* corundum (Al2O3), zinc-yttrium pair (Zn_Al–Y_Al), most stable configuration of each charge state: HSE06 (remark: the supercell may bias an open shell's anisotropy; not checked against measurements) thermodynamic transition level ε(+1/0) relative to the valence band maximum at a hydrostatic volumetric strain of -1.5% 0.639 eV, thermodynamic transition level ε(+1/0) relative to the valence band maximum at a hydrostatic volumetric strain of +1.5% 0.713 eV, thermodynamic transition level ε(+1/0) relative to the valence band maximum under -2% biaxial strain in the (001) plane 0.530 eV, thermodynamic transition level ε(+1/0) relative to the valence band maximum under +2% biaxial strain in the (001) plane 0.625 eV, ε(+1/0) − E_VBM for the lowest-energy orientation under [100] uniaxial stress at -1% strain 0.652 eV, ε(+1/0) − E_VBM for the lowest-energy orientation under [100] uniaxial stress at +1% strain 0.666 eV
* diamond cubic Si (Fd-3m, No. 227), hydrogen-gold pair (H_i–Au_Si), most stable configuration of each charge state: HSE06 (remark: the spin is unsure) thermodynamic transition level ε(0/-1) relative to the valence band maximum at a hydrostatic volumetric strain of -1.5% 0.621 eV, thermodynamic transition level ε(0/-1) relative to the valence band maximum at a hydrostatic volumetric strain of +1.5% 0.651 eV, defect level (0/-1) above Ev with -2% biaxial strain in the (001) plane, in the energetically preferred orientation 0.515 eV, defect level (0/-1) above Ev with +2% biaxial strain in the (001) plane, in the energetically preferred orientation 0.539 eV, ε(0/-1) − E_VBM for the lowest-energy orientation under [110] uniaxial stress at -1% strain 0.538 eV, ε(0/-1) − E_VBM for the lowest-energy orientation under [110] uniaxial stress at +1% strain 0.608 eV
* 4H-SiC, vanadium incorporated on the silicon sublattice paired with gallium incorporated on the silicon sublattice, most stable configuration of each charge state: HSE06 (remark: not checked against measurements) thermodynamic transition level ε(0/-1) relative to the valence band maximum at a hydrostatic volumetric strain of -1.5% 1.613 eV, thermodynamic transition level ε(0/-1) relative to the valence band maximum at a hydrostatic volumetric strain of +1.5% 1.517 eV, thermodynamic transition level ε(0/-1) relative to the valence band maximum under -2% biaxial strain in the (001) plane 1.604 eV, thermodynamic transition level ε(0/-1) relative to the valence band maximum under +2% biaxial strain in the (001) plane 1.359 eV, ε(0/-1) − E_VBM for the lowest-energy orientation under [100] uniaxial stress at -1% strain 1.513 eV, ε(0/-1) − E_VBM for the lowest-energy orientation under [100] uniaxial stress at +1% strain 1.506 eV